Computed values

When the reaction Zr* + F* + Htfac(g) → Zr(tfac)* + HF(g) (tfac = trifluoroacetylacetonate) at a top Zr atom (originally bonded to 6 F; already out on the surface, 6.4 Å from its lattice site) on fluorinated m-ZrO2(-111) with 18.0 F/nm² (reconstructed surface, 1.33 nm² cell) is calculated with ωB97M-V//r2SCAN+rVV10 (remark: not checked against measurements; the surface has many rebuilt forms, and lower ones may exist; the surface is metastable, as it has a lower form), the reaction energy of the ligand's uptake is -1.17 eV.